Ag2HgGeTe3Se (No. 8), p-type transport; HSE06+SOC; Seebeck coefficient S at T = 600 K and doping concentration 1e+18 cm⁻³ 368 μV/K; Seebeck coefficient S at T = 600 K and doping concentration 1e+19 cm⁻³ 296 μV/K; Seebeck coefficient S at T = 600 K and doping concentration 1e+20 cm⁻³ 156 μV/K; Seebeck coefficient S at T = 600 K and doping concentration 1e+21 cm⁻³ 81 μV/K
In2Te2S (No. 44), conduction-band electrons; r²SCAN+SOC; Seebeck coefficient S at T = 600 K and doping concentration 1e+18 cm⁻³ -415 μV/K; Seebeck coefficient S at T = 600 K and doping concentration 1e+19 cm⁻³ -246 μV/K; Seebeck coefficient S at T = 600 K and doping concentration 1e+20 cm⁻³ -163 μV/K; Seebeck coefficient S at T = 600 K and doping concentration 1e+21 cm⁻³ -70 μV/K
Na4TeO5 (No. 2), p-type transport; HSE06+SOC (remark: The holes are so heavy that they may hop rather than move in bands, which the calculation assumes); Seebeck coefficient S at T = 600 K and doping concentration 1e+18 cm⁻³ 858 μV/K; Seebeck coefficient S at T = 600 K and doping concentration 1e+19 cm⁻³ 660 μV/K; Seebeck coefficient S at T = 600 K and doping concentration 1e+20 cm⁻³ 462 μV/K; Seebeck coefficient S at T = 600 K and doping concentration 1e+21 cm⁻³ 263 μV/K
RbVO2(SO4)·3H2O (No. 4), p-type transport; HSE06+SOC (remark: The holes are so heavy that they may hop rather than move in bands, which the calculation assumes); Seebeck coefficient S at T = 600 K and doping concentration 1e+18 cm⁻³ 848 μV/K; Seebeck coefficient S at T = 600 K and doping concentration 1e+19 cm⁻³ 649 μV/K; Seebeck coefficient S at T = 600 K and doping concentration 1e+20 cm⁻³ 451 μV/K; Seebeck coefficient S at T = 600 K and doping concentration 1e+21 cm⁻³ 252 μV/K
AlNbO4 (C2/m), holes; r²SCAN+SOC (remark: The holes are so heavy that they may hop rather than move in bands, which the calculation assumes); Seebeck coefficient S at T = 600 K and doping concentration 1e+18 cm⁻³ 769 μV/K; Seebeck coefficient S at T = 600 K and doping concentration 1e+19 cm⁻³ 571 μV/K; Seebeck coefficient S at T = 600 K and doping concentration 1e+20 cm⁻³ 372 μV/K; Seebeck coefficient S at T = 600 K and doping concentration 1e+21 cm⁻³ 171 μV/K
RbPaF6 (No. 67), p-type transport; HSE06+SOC (remark: The holes are so heavy that they may hop rather than move in bands, which the calculation assumes); Seebeck coefficient S at T = 600 K and doping concentration 1e+18 cm⁻³ 818 μV/K; Seebeck coefficient S at T = 600 K and doping concentration 1e+19 cm⁻³ 620 μV/K; Seebeck coefficient S at T = 600 K and doping concentration 1e+20 cm⁻³ 421 μV/K; Seebeck coefficient S at T = 600 K and doping concentration 1e+21 cm⁻³ 221 μV/K
Cd2B2O5 (No. 2), conduction-band electrons; r²SCAN+SOC; Seebeck coefficient S at T = 600 K and doping concentration 1e+18 cm⁻³ -478 μV/K; Seebeck coefficient S at T = 600 K and doping concentration 1e+19 cm⁻³ -283 μV/K; Seebeck coefficient S at T = 600 K and doping concentration 1e+20 cm⁻³ -113 μV/K
ordered Hf0.5Zr0.5O2 (No. 2), p-type transport; r²SCAN+SOC; Seebeck coefficient S at T = 600 K and doping concentration 1e+18 cm⁻³ 754 μV/K; Seebeck coefficient S at T = 600 K and doping concentration 1e+19 cm⁻³ 556 μV/K; Seebeck coefficient S at T = 600 K and doping concentration 1e+20 cm⁻³ 358 μV/K; Seebeck coefficient S at T = 600 K and doping concentration 1e+21 cm⁻³ 162 μV/K
delafossite AgAlO2 (R-3m), holes; r²SCAN+SOC; Seebeck coefficient S at T = 600 K and doping concentration 1e+18 cm⁻³ 824 μV/K; Seebeck coefficient S at T = 600 K and doping concentration 1e+19 cm⁻³ 626 μV/K; Seebeck coefficient S at T = 600 K and doping concentration 1e+20 cm⁻³ 428 μV/K; Seebeck coefficient S at T = 600 K and doping concentration 1e+21 cm⁻³ 230 μV/K
Li2B6O9F2 (No. 9), p-type transport; HSE06+SOC (remark: The holes are so heavy that they may hop rather than move in bands, which the calculation assumes); Seebeck coefficient S at T = 600 K and doping concentration 1e+18 cm⁻³ 769 μV/K; Seebeck coefficient S at T = 600 K and doping concentration 1e+19 cm⁻³ 571 μV/K; Seebeck coefficient S at T = 600 K and doping concentration 1e+20 cm⁻³ 372 μV/K; Seebeck coefficient S at T = 600 K and doping concentration 1e+21 cm⁻³ 170 μV/K
antifluorite Rb2O, conduction-band electrons; r²SCAN+SOC; Seebeck coefficient S at T = 600 K and doping concentration 1e+18 cm⁻³ -455 μV/K; Seebeck coefficient S at T = 600 K and doping concentration 1e+19 cm⁻³ -261 μV/K; Seebeck coefficient S at T = 600 K and doping concentration 1e+20 cm⁻³ -98 μV/K
Cd2As3I (C2/c), holes; HSE06+SOC; Seebeck coefficient S at T = 600 K and doping concentration 1e+18 cm⁻³ 638 μV/K; Seebeck coefficient S at T = 600 K and doping concentration 1e+19 cm⁻³ 441 μV/K; Seebeck coefficient S at T = 600 K and doping concentration 1e+20 cm⁻³ 257 μV/K; Seebeck coefficient S at T = 600 K and doping concentration 1e+21 cm⁻³ 115 μV/K
Bi7O5F11 (C2), electrons; HSE06+SOC; Seebeck coefficient S at T = 600 K and doping concentration 1e+18 cm⁻³ -693 μV/K; Seebeck coefficient S at T = 600 K and doping concentration 1e+19 cm⁻³ -495 μV/K; Seebeck coefficient S at T = 600 K and doping concentration 1e+20 cm⁻³ -299 μV/K; Seebeck coefficient S at T = 600 K and doping concentration 1e+21 cm⁻³ -119 μV/K
Cu2SiSe3 (No. 9), p-type transport; HSE06+SOC; Seebeck coefficient S at T = 600 K and doping concentration 1e+18 cm⁻³ 624 μV/K; Seebeck coefficient S at T = 600 K and doping concentration 1e+19 cm⁻³ 428 μV/K; Seebeck coefficient S at T = 600 K and doping concentration 1e+20 cm⁻³ 245 μV/K; Seebeck coefficient S at T = 600 K and doping concentration 1e+21 cm⁻³ 103 μV/K
Sc2SiO5 (No. 141), conduction-band electrons; r²SCAN+SOC; Seebeck coefficient S at T = 600 K and doping concentration 1e+18 cm⁻³ -556 μV/K; Seebeck coefficient S at T = 600 K and doping concentration 1e+19 cm⁻³ -359 μV/K; Seebeck coefficient S at T = 600 K and doping concentration 1e+20 cm⁻³ -174 μV/K; Seebeck coefficient S at T = 600 K and doping concentration 1e+21 cm⁻³ -51 μV/K
benitoite-type BaSnSi3O9, p-type transport; HSE06+SOC; Seebeck coefficient S at T = 600 K and doping concentration 1e+18 cm⁻³ 758 μV/K; Seebeck coefficient S at T = 600 K and doping concentration 1e+19 cm⁻³ 560 μV/K; Seebeck coefficient S at T = 600 K and doping concentration 1e+20 cm⁻³ 361 μV/K; Seebeck coefficient S at T = 600 K and doping concentration 1e+21 cm⁻³ 164 μV/K